Ba2AgAuAs2 [P-6m2], neutral Au vacancy, 24-atom cell
functional: r²SCAN
mean outward NN displacement Δr around the defect: 0.009 angstrom
maximum atomic displacement in the host lattice: 0.061 angstrom